thermal atomic layer deposition of NbSi$_2$ from Nb(CH$_3$O)$_5$ followed by SiH$_2$Cl$_2$ on the Si-terminated NbSi$_2$(10$\bar{1}$2) surface, doses: 10 Pa for 2 s then 100 Pa for 10 s, with 5 s purges by a mean-field microkinetic model on rev-vdW-DF2 (worse than guessing on published processes) (remark: this model missed its lab check; growth from the precursor alone may be false; the model has no sink for the precursor's carbon, so any that stays limits growth; saturation is unsure, as dense layers rebuild the surface; no growth of NbSi2, with solid SiC favoured; that may be false, as this functional puts deposition too far uphill) -> net GPC (Nb, 100 °C) 0.00 atoms/nm², net GPC (Si, 100 °C) 0.00 atoms/nm²